Computed values

With r²SCAN+rVV10, we obtain for S_O in free-standing monolayer SnO (remark: a further charge may be stable) a most stable charge with Fermi level in mid gap of 0.00 e.
With r²SCAN+rVV10, we obtain for Pt_ad on free-standing ML 2H-WSe<sub>2</sub> a most stable charge with Fermi level in mid gap of 0.00 e.
Calculations on Pt_ad on free-standing ML h-BN with dielectric-dependent range-separated hybrid r²SCAN yield a most stable charge with Fermi level in mid gap of 0.00 e, a highest stable charge of 1 e and a lowest stable charge of -1 e.
With r²SCAN+rVV10, we obtain for N_Si in free-standing monolayer WSi<sub>2</sub>N<sub>4</sub> (remark: a further charge may be stable) a most stable charge with Fermi level in mid gap of -1 e.
With rev-vdW-DF2, we obtain for F_Se in free-standing monolayer GaSe a most stable charge with Fermi level in mid gap of 1 e.
Calculations on Bi_ad on free-standing ML 2H-MoTe<sub>2</sub> with HSE06 hybrid DFT yield a most stable charge with Fermi level in mid gap of 0.00 e, a highest stable charge of 1 e and a lowest stable charge of 0.00 e.
With rev-vdW-DF2, we obtain for a vacancy of S beside a vacancy of S across the layer in free-standing monolayer 2H-MoS2 a most stable charge with Fermi level in mid gap of 0.00 e.
Calculations on an adatom of Al on free-standing monolayer 1T-ZrSe2 with rev-vdW-DF2 (remark: a further charge may be stable) yield a most stable charge with Fermi level in mid gap of 1 e.